DFT results

S substituting for Cu at the (101)[010] symmetric tilt grain boundary in θ-CuAl2, 1.08 solute atoms/nm² by GGA-PBEsol (remark: not checked against measurements; a lower structure of the clean boundary exists) => segregation energy from the same sort of site in bulk CuAl2 (negative if bound) (most stable site) -0.60 eV